Computed values

PET-OMAD-S (machine-learned potential) predicts that Ba4SeSTe2 [Pmm2] has a transverse speed of sound in a polycrystal of 1.938 km/s and an elastic Debye temperature of 191.6 K.
GGA-PBEsol gives BaMgCdPAs [Cmc21] a transverse speed of sound in a polycrystal of 2.297 km/s and an elastic Debye temperature of 262.3 K.
MACE-MPA-0 (machine-learned potential) gives Ni4AgAuSn8 [C2/m] a transverse speed of sound in a polycrystal of 1.978 km/s and an elastic Debye temperature of 240.6 K.
GGA-PBEsol gives TiCo3Al2 [P4/mmm] a transverse speed of sound in a polycrystal of 3.664 km/s and an elastic Debye temperature of 534.7 K.
PET-OMat-S (machine-learned potential) gives CePd2Al2In6 [C2/m] a transverse speed of sound in a polycrystal of 1.806 km/s and an elastic Debye temperature of 213.9 K.
PET-OMat-S (machine-learned potential) predicts that IrNi3Pd2 [Amm2] has a transverse speed of sound in a polycrystal of 2.225 km/s and an elastic Debye temperature of 316.0 K.
PET-OMAD-S (machine-learned potential) gives Mo7W2Ir3Pt3Al9 [P1] a transverse speed of sound in a polycrystal of 2.655 km/s and an elastic Debye temperature of 361.0 K.
SevenNet-0 (machine-learned potential) predicts that Ba3In2As2P2 [Cm] has a transverse speed of sound in a polycrystal of 1.451 km/s and an elastic Debye temperature of 153.5 K.